[HSE06] (100)-oriented B1 Ni3 surface (Cmcm, No. 63), 4.1 Å slab: calculated band gap Eg = 0.00 eV; vs experiment: bulk B1 Ni3 (Pnma): band gap = 0 eV (a metal, no gap)
[r2SCAN+rVV10] (001)-oriented Ge1 Ni1 surface (P4/nmm, No. 129), 14.4 Å slab: calculated band gap Eg = 0.00 eV
[PBEsol+SOC] Mn3 Sn1 (P6_3/mmc, No. 194): calculated band gap Eg = 0.00 eV
[PBEsol] Co5 Cu1 Pt2 (Cmmm, No. 65): calculated band gap Eg = 0.00 eV